[DFT (r2SCAN)] oxygen vacancy near the a-Al2O3/a-In3GaZn2O8 interface, d = 5.2 Å from interface 2 into a-In3GaZn2O8, first shell 2 In / 2 Zn (remark: one site in one model; one charge is only metastable; the glass itself may hold the carrier; a lower structure may be missing; the same calculation in HSE06 missed its lab check): (+2/+1) charge transition level above the a-In3GaZn2O8 VBM = 1.93 eV, (+2/0) charge transition level above the a-In3GaZn2O8 VBM = 1.43 eV